According to B2GP-PLYP-D3(BJ)//ωB97X-D3(BJ), the gas-phase dissociative electron attachment e⁻ + BCl3(PMe3) → BCl3⁻ + PMe3 (remark: not checked against measurements) has a minimum energy thermochemically required for the reaction at 0 K of 0.87 eV.
At the PBEsol ΔSCF on r²SCAN+rVV10 geometries level, a C atom (bonded to 3 H and N; one of 8 alike) of intact adsorbed Ti(NMe2)4 on Ir(111)-(2×2)-O (θ = 1/4, fcc sites) (surface coverage 0.98 nm⁻²) (remark: not checked against measurements; partly dissociated, with a bond stretched by over 18%) shows a C 1s binding energy shift with respect to C bound to 3 H and one N in gas-phase TDMAT (work function of the adsorbate-free surface added) of -0.47 eV.
At the r²SCAN+rVV10 level, an α-In₂Se₃-structured Ga₂S₃ single layer (relaxed from a polar start, fourfold metal below and sixfold above) (remark: not checked against measurements) shows a thickness measured from the bottom atomic plane to the top atomic plane of 5.91 angstrom, a height of the middle anion above the metals' mean of 0.323 Å, a P_2D (out of plane, positive upward) of -14.13 pC/m and an electric potential of the vacuum above relative to the vacuum below of -1.596 V.
According to transition-state theory on HSE06-D3(BJ)//r²SCAN+rVV10, the reaction Mo(cht)(CO)3 → Mo(cht)(CO)2* + CO (Mo(cht)(CO)3 = tricarbonyl(cycloheptatriene)molybdenum) on Cu₂O(100) model of the Cu native oxide, with 5.6 bridging OH sites per nm² (1.43 nm² slab cell, gas phase at 10 Pa) (remark: r2SCAN+rVV10 missed its lab check on sticking probabilities) has an Arrhenius activation energy of the surface reaction starting from the adsorbed state at 250 °C of 1.56 eV, a log10[k(250 °C)/s⁻¹] for the adsorbed precursor state reacting of -2.8, a log10(k_−1/s⁻¹) for the reverse step at 250 °C of 7.5 and a decadic logarithm of the reaction probability per incident molecule at 250 °C of -11.4.
According to transition-state theory on ωB97M-V//r²SCAN+rVV10, bis(cyclopentadienyl)dimethylhafnium adsorbed on a full inhibitor layer of butanethiol (bound by BuSH + OH* → C4H9S* + H2O; 3.3 per nm²), less one molecule per cell, on a-HfO₂ with an OH site density of 6.7 sites/nm² (supercell area of 1.19 nm²) (remark: not checked against measurements; one patch of a glass that a learned potential made; with estimated vibrations) has an Ea(molecular desorption, 250 °C) in the Arrhenius rate law of 0.83 eV, a log10 of the rate coefficient for molecular desorption in s⁻¹ at 150 °C of 7.9, a log10 of the rate coefficient for molecular desorption in s⁻¹ at 250 °C of 9.8 and a log10 of the rate coefficient for molecular desorption in s⁻¹ at 350 °C of 11.1.
According to PBEsol on HSE06 geometries, the Tcᵢ defect in diamond cubic silicon [No. 227] (charge 0, spin 1/2, about D2d symmetry, nucleus: Si with 4 Si at 2.36 Å, 5.93 Å from the atom with the most spin, mean of 8 alike) (remark: not a gapped ground state in this method; sensitive to the k-mesh) has an integrated spin magnetization in the atom's Voronoi volume of 0.007 electrons.
According to TASK, a Si dangling bond back-bonded to three O atoms near the interface of SiO₂ on Si₀.₅Ge₀.₅(001) strained to Si (3.2 Å deep in a-SiO₂, measured from interface 2) (remark: one site in one model; one charge is only metastable; the same calculation in HSE06 missed its lab check) has an energy of the +1/0 transition level relative to the valence-band edge of Si₀.₅Ge₀.₅ of -0.66 eV and an energy of the 0/-1 transition level relative to the valence-band edge of Si₀.₅Ge₀.₅ of 1.12 eV.
According to ωB97M-V/C-PCM//B3LYP-D4 with no outer waters, the formation of [TeO(HO₂)₂(OH)₃]⁻ and H₂O from [TeO(HO₂)(OH)₄]⁻ and H₂O₂ in aqueous media (ligand, in any protonation state: peroxide) (remark: not checked against measurements, and ωB97M-V/SMD's mean absolute error on binding constants is 8.1 log units) has a logarithmic equilibrium constant log K at 25 °C of 0.2.
At the r²SCAN+rVV10 level, monoclinic (P21/c) ZrO2 with Y on 12.5% of the cation sites and Ta on 12.5% of the cation sites (stress-free, one quasi-random Zr24Y4Ta4O64 cell) shows a density of 6.341 g/cm³ and an effective polar-mode frequency of 338 1/cm.
According to HSE06 on r²SCAN geometries, an In atom (bonded to 4 O; 3.89 Å from the defect) at an O vacancy (charge +2; the missing O was bonded to 2 In and 1 Ga; nearest metals In at 2.2 Å, Ga at 2.5 Å, Zn at 3.2 Å, Zn at 3.3 Å and In at 3.3 Å) in amorphous In-Ga-Zn oxide (In:Ga:Zn = 5:1:6) (remark: such values missed their lab check, which had only other elements; a learned potential made the glass; includes a lasting rearrangement of the glass; the sign means little, as η is near 1) has a QCC C_Q for In-115 of -195 MHz.
At the LDA on r²SCAN+rVV10 geometries level, the 6-cation-layer free-standing (101̄0) slab of hexagonal wurtzite AlN (P63mc) (cell: 2×1, cell area: 31 Å², H₂O uptake: 1 per face per cell) (remark: the same calculation in r2SCAN+rVV10 missed its lab check) shows a surface formation energy (mean of both faces, relative to the crystal and free H2O at 0 K) of 0.43 J/m² and a reaction energy per H₂O taken up by the bare film (negative if exothermic) of -3.913 eV.
According to r2SCAN meta-GGA, an O atom (bonded to 2 In and 1 Ga; 3.79 Å from the defect) at interstitial H (charge -1; as a hydroxyl; nearest metals Ga at 2.4 Å, Ga at 2.4 Å, In at 2.6 Å, In at 2.6 Å and Ga at 3.0 Å) in a-InGaZnO (In:Ga:Zn = 1:3:2) (remark: not checked against measurements; a learned potential made the glass; it may ionize in a larger cell; metals trap two of the electrons, and in HSE06 such forms are almost never as stable as charge +1; without the cell's charged background, about 0.2 eV higher per unit of positive charge; with the core hole its sign may differ) has an O 1s BE shift (initial state only) vs. mean O BE of the defect-free film of -0.60 eV and an O 1s binding energy shift without final-state effects, relative to the same atom in the absence of the defect of -0.62 eV.